Calculated properties

PBEsol on HSE06 geometries gives an O vacancy (charge 0; 3.0 Å into the amorphous Al2O3 from the interface at the Ga face (0001) of Al0.25Ga0.75N; nearest its centre are Al at 1.9 Å, Al at 2.0 Å and Al at 2.0 Å) in a stack of Al2O3 on Al0.25Ga0.75N(0001) (remark: atoms' shifts narrowly missed their lab check; one small model of the interface; the glass has partly ordered) an initial-state shift in the 2p binding energy of one aluminum atom caused by the defect centered 2.6 Å away of 0.07 eV, a defect-induced initial-state O 1s binding-energy shift for one atom 2.7 Å from the defect center (lower-valued of 2 site types at that distance) of -0.07 eV, a defect-induced chemical shift of the oxygen 1s binding energy (initial state, one atom, higher-valued of 2 environments at 2.7 Å from the defect centre) of 0.11 eV, an initial-state shift in the 1s binding energy of one oxygen atom caused by the defect centered 2.8 Å away of 0.03 eV, a defect-induced initial-state O 1s binding-energy shift for one atom 2.9 Å from the defect center (lower-valued of 2 site types at that distance) of -0.10 eV and an average initial-state O 1s BE shift due to the defect for the 2 atoms in the higher-valued of 2 groups 2.9 Å from its center of 0.08 eV.

PBEsol on r²SCAN geometries gives Al on Mo's site (1.0 Å outside the electrode's outer plane; nearest its centre are Al at 0.0 Å, O at 1.8 Å and O at 1.9 Å) in a stack of Mo(110)–amorphous Al₂O₃–Mo(110) junction with O added at an areal density of 6.2 nm⁻² (remark: atoms' shifts narrowly missed their lab check; one small model of the interface; the stack has a lower, rebuilt form) an initial-state shift in the 2p binding energy of one aluminum atom caused by the defect centered 3.6 Å away of -0.01 eV and an initial-state shift in the 1s binding energy of one oxygen atom caused by the defect centered 3.7 Å away of -0.02 eV.

PBEsol on HSE06 geometries gives an O vacancy (charge 0; 1.1 Å into the amorphous Al2O3 from the interface; nearest its centre are Al at 1.5 Å, Al at 1.7 Å and Zr at 2.0 Å) in a stack of amorphous ZrO₂ film on amorphous Al₂O₃ (remark: atoms' shifts narrowly missed their lab check; one small model of the interface) an initial-state shift in the 2p binding energy of one aluminum atom caused by the defect centered 1.5 Å away of -0.28 eV, an initial-state shift in the 2p binding energy of one aluminum atom caused by the defect centered 1.7 Å away of -0.25 eV, an initial-state shift in the 3d binding energy of one zirconium atom caused by the defect centered 2.0 Å away of -0.24 eV, an initial-state shift in the 1s binding energy of one oxygen atom caused by the defect centered 2.3 Å away of 0.09 eV, an initial-state shift in the 1s binding energy of one oxygen atom caused by the defect centered 2.4 Å away of -0.39 eV and an initial-state shift in the 1s binding energy of one oxygen atom caused by the defect centered 2.5 Å away of 0.02 eV.